Computed values

omega-niobium / DFT (LDA) (remark: without LO-TO splitting) / maximum zone-center phonon frequency (no LO-TO splitting): 202 1/cm
HfNbSi2C4 (space group P3m1), -2.25% equibiaxial strain in (0001) / DFT (PBEsol) (remark: without LO-TO splitting) / maximum zone-center phonon frequency (no LO-TO splitting): 817 1/cm
TaNi5 (space group F-43m), -1.2% uniaxial strain along [111] / EAM (force field) (remark: without LO-TO splitting) / maximum zone-center phonon frequency (no LO-TO splitting): 467 1/cm
YRu2P2 (space group I4/mmm) / HSEsol (remark: without LO-TO splitting) / maximum zone-center phonon frequency (no LO-TO splitting): 448 1/cm
Al5AsSb4 (space group R3m), uniaxially strained by +1% along [1-100] / DFT (r2SCAN) (remark: without LO-TO splitting) / maximum zone-center phonon frequency (no LO-TO splitting): 358 1/cm
Pb3SnSe3Te (space group R3m), -3% biaxial strain in the (0001) plane / DFT (LDA) (remark: doubtful: differences from other cells or methods may come from unequal k-meshes, smearings or other settings; without LO-TO splitting) / maximum zone-center phonon frequency (no LO-TO splitting): 161 1/cm
Ir2PtNi (space group I-4m2), on the lattice of Ir2CoNi / PET-OMat-S (machine-learned potential) (remark: without LO-TO splitting) / maximum zone-center phonon frequency (no LO-TO splitting): 269 1/cm
La2GeMoO8 (space group I-4), +1.6% biaxial strain in the (001) plane / DFT (r2SCAN) (remark: without LO-TO splitting) / maximum zone-center phonon frequency (no LO-TO splitting): 892 1/cm
CrCdAlF6 (space group P312), lattice fixed to that of CrCdInF6 / hybrid DFT (HSE06) (remark: without LO-TO splitting) / maximum zone-center phonon frequency (no LO-TO splitting): 499 1/cm
Mn3ZnC (space group Pm-3m), +1.2% equibiaxial strain in (110) / hybrid DFT (HSE06) (remark: without LO-TO splitting) / maximum zone-center phonon frequency (no LO-TO splitting): 621 1/cm
KBiSe2 (space group R3m), at a pressure of 1.5 GPa / DFT (PBEsol) (remark: without LO-TO splitting) / maximum zone-center phonon frequency (no LO-TO splitting): 166 1/cm
AgAlCl3Br (space group P1) / SevenNet-0+D3(BJ) (machine-learned potential) (remark: without LO-TO splitting) / maximum zone-center phonon frequency (no LO-TO splitting): 469 1/cm
ScAlTa2O8 (space group Imm2) / hybrid DFT (HSE06) (remark: without LO-TO splitting) / maximum zone-center phonon frequency (no LO-TO splitting): 877 1/cm
CsAgTe (space group P-6m2) / PET-OMAD-S (machine-learned potential) (remark: without LO-TO splitting) / maximum zone-center phonon frequency (no LO-TO splitting): 139 1/cm
ScV5 (space group Cmmm) / DFT (PBEsol) (remark: without LO-TO splitting) / maximum zone-center phonon frequency (no LO-TO splitting): 273 1/cm
HgPb2Sn2Te5 (space group Imm2) / DFT (PBEsol) (remark: without LO-TO splitting) / maximum zone-center phonon frequency (no LO-TO splitting): 118 1/cm
hexagonal perovskite barium nickelate / DFT (PBEsol) (remark: without LO-TO splitting) / maximum zone-center phonon frequency (no LO-TO splitting): 642 1/cm
Be2HgZnS4 (space group Cm) / hybrid DFT (HSE06) (remark: without LO-TO splitting) / maximum zone-center phonon frequency (no LO-TO splitting): 588 1/cm
L12 PtNi3 (space group Pm-3m), +1.5% biaxial strain in the (001) plane / PET-OMat-S (machine-learned potential) (remark: without LO-TO splitting) / maximum zone-center phonon frequency (no LO-TO splitting): 251 1/cm
NbNi3 (space group Pmmn), +1.6% biaxial strain in the (010) plane / DFT (r2SCAN) (remark: without LO-TO splitting) / maximum zone-center phonon frequency (no LO-TO splitting): 266 1/cm
InAl4Sb4As (space group R3m) / DFT (PBEsol) (remark: without LO-TO splitting) / maximum zone-center phonon frequency (no LO-TO splitting): 349 1/cm
NbVIr2O8 (space group Immm) / DFT (PBEsol) (remark: without LO-TO splitting) / maximum zone-center phonon frequency (no LO-TO splitting): 764 1/cm
ZnPb3O4 (space group Pmm2) / DFT (LDA) (remark: without LO-TO splitting) / maximum zone-center phonon frequency (no LO-TO splitting): 527 1/cm
Nb2PdSi2 (space group Immm) / DFT (r2SCAN) (remark: without LO-TO splitting) / maximum zone-center phonon frequency (no LO-TO splitting): 488 1/cm
LaRhPt (space group Imma) / MACE-MPA-0 (machine-learned potential) (remark: without LO-TO splitting) / maximum zone-center phonon frequency (no LO-TO splitting): 201 1/cm
KLaTi2O6 (space group C2/m), +2% uniaxial strain along [010] / r2SCAN+D3(BJ)-ATM (remark: without LO-TO splitting) / maximum zone-center phonon frequency (no LO-TO splitting): 843 1/cm
BeZn2S3 (space group Imm2), at 6 GPa / DFT (LDA) (remark: without LO-TO splitting) / maximum zone-center phonon frequency (no LO-TO splitting): 612 1/cm
Hf2Ti2Al3 (space group P6/mmm) / DFT (PBEsol) (remark: without LO-TO splitting) / maximum zone-center phonon frequency (no LO-TO splitting): 464 1/cm
In3AlP3Sb (space group Pmm2), +2% biaxial strain in the (100) plane / DFT (r2SCAN) (remark: without LO-TO splitting) / maximum zone-center phonon frequency (no LO-TO splitting): 363 1/cm
Nb5Pb (space group Cmmm) / MACE-MPA-0 (machine-learned potential) (remark: without LO-TO splitting) / maximum zone-center phonon frequency (no LO-TO splitting): 198 1/cm
Ti3Cu4 (space group I4/mmm), uniaxial [001] strain of +1%, laterally clamped / DFT (r2SCAN) (remark: without LO-TO splitting) / maximum zone-center phonon frequency (no LO-TO splitting): 317 1/cm
ScNbMn2 (space group P4/mmm) / DFT (r2SCAN) (remark: without LO-TO splitting) / maximum zone-center phonon frequency (no LO-TO splitting): 203 1/cm